compound	space group	theory	remark	formation energy [eV per atom]
Ca4Pd3AuAl4Ge4	R3m	r2SCAN-L	doubtful: it includes the strain energy of another functional's geometry	-0.6